- TiMoAl2 (0 1 0) in Imm2, thickness t = 8.4 Å: r²SCAN+D3(BJ)-ATM vacuum work function 4.34 eV
- Mg2GaSbN4 in Pmn21, substitutional Pb impurity at the Ga site, substituted fraction x = 1/4: r2SCAN substitution energy 3.72 eV
- V4Ru3Co (1 1 0) in P4/mmm, thickness t = 4.2 Å: r2SCAN (remark: doubtful) electronic DOS in a window of about ±0.2 eV centered on the Fermi energy 1.059 states/eV per atom, spin polarization near the Fermi level 37.65 %, maximum local spin moment 1.480 μ_B
- Ge13Si3 in R3m, Bi substituting for Ge (site 9 of 13), 1 in 39: r2SCAN substitution energy 1.64 eV
- HfZrS2Se2 in P2/m, substitutional Bi impurity at the Se site (next to 3 Zr), substituted fraction x = 1/8: r²SCAN+D3(BJ) a 6.435 Å, b 3.680 Å, c lattice constant 12.43 Å, average of the 3 shortest interatomic distances from the doping site 3.035 Å, lattice volume change on a per-atom basis 1.837 %
- Mo3Co3Al2 in R32: MACE-MPA-0 (machine-learned potential) elastic stiffness constant C44 57.09 GPa, polycrystalline Poisson's ratio ν (Hill average) 0.384, longitudinal sound velocity vl (polycrystalline) 5.880 km s⁻¹, transverse sound velocity vt of the polycrystalline aggregate 2.554 km s⁻¹, θD from elastic constants 363.0 K
- Sc2GeTe in R3m: r2SCAN electronic DOS in a window of about ±0.2 eV centered on the Fermi energy 0.196 states/eV per atom, mean Fermi speed 4.336 10⁵ m/s
- VGaO3 (0 1 0) in Cmcm, thickness t = 12.1 Å: PBEsol (remark: not the ground state) surface energy 0.93 J/m2
- NiAu2Sn4 in C2/m, (001) surface, 11.5 Å film: r2SCAN surface energy 0.89 J/m2
- SrRh2Sn2 in I4/mmm: rev-vdW-DF2 (remark: doubtful: it includes the strain energy of another functional's geometry) E_form -0.47 eV/atom
- ZrAsS (1 0 0) in Immm, thickness t = 7.2 Å: HSE06 calculated energy gap 0.00 eV
- InAl2N3 in Imm2, neutral H interstitial, 54-atom cell: PBEsol calculated largest energy gap near the Fermi level 1.678 eV, calculated occupied-unoccupied gap 0.000 eV
- Ta3Mo in Pmma, neutral Ta monovacancy (site 1 of 3), supercell of 32 atoms: r2SCAN maximum host-atom displacement Δr_max 0.142 Å
- MoIr in P4/mmm, (110) surface, 9.7 Å film: r²SCAN-L calculated energy gap 0.00 eV; vs experiment: bulk MoIr (Pmma): band gap = 0 eV (a metal, no gap)
- VW2B2 in P4/mbm, substitutional C impurity at the B site, substituted fraction x = 1/12: PBEsol substitution energy 1.94 eV
- Ti6Bi2N, (0001) slab, ≈14-Å-thick layer with the outermost Bi substituted by As, indices in the ordered crystal's lattice basis: r2SCAN (remark: doubtful: the cells may be in different spin or electronic states, so their differences needn't come from the stated change) electronic DOS in a window of about ±0.2 eV centered on the Fermi energy 0.865 states/eV per atom
- Mg3MoN4 in C2/m: DD-r²SCANH calculated largest energy gap near the Fermi level 3.244 eV, calculated occupied-unoccupied gap 3.244 eV
- Na2CO3 in P63/mmc: SevenNet-l3i5+D3(BJ) (machine-learned potential) E_form -1.79 eV/atom; vs experiment: Na2CO3 (C2/m): formation enthalpy = -269.67 kcal/mol, or -1.949 eV/atom (291 K)
- Sc6PtP2Se3 in P-1, neutral Se monovacancy (site 2 of 2), 36-atom host supercell, chemical potentials taken from the elemental phases: MACE-MPA-0 (machine-learned potential) formation enthalpy 3.75 eV
- GaB2As2Sb (1 0 0) in Imm2, thickness t = 7.1 Å: PET-MAD-S 1.6 (machine-learned potential) surface energy 0.80 J/m2
- Sc5SnBi4 (1 1 0) in I4/m, thickness t = 19.8 Å: r2SCAN mean distance to the closest neighbouring atom 2.932 Å, distance between the top and bottom atomic planes of the slab 19.09 Å, smallest interatomic separation 2.828 Å
- Ba2Pd4Zn3Ga in P-4m2, neutral Zn vacancy (4-fold site), 30-atom cell, from the pure elements: r2SCAN formation enthalpy 0.98 eV
- Ni2Cu13 (1 0 0) in P-1, thickness t = 8.1 Å: HSE06 electronic DOS in a window of about ±0.2 eV centered on the Fermi energy 0.273 states/eV per atom
- Ti5NbIr6 in Immm: MACE-MPA-0 (machine-learned potential) E_form -0.83 eV/atom